Calculated properties

1. Ag2CuIn [F-43m]: WC DOS near E_F (about ±0.2 eV) 0.264 states/eV per atom, average Fermi velocity 13.32 10⁵ m/s